First-principles data

Within LDA, MoSeTe in P-6m2 ((0001) plane strained biaxially by +2%, remaining dimensions unchanged) is found to have a lowest zone-center optical phonon frequency (negative if imaginary) of 28.47 cm⁻¹. InGa2As2Sb in I-4m2 was studied in PBEsol, where its lowest zone-center optical phonon frequency (negative if imaginary) equals 52.31 cm⁻¹.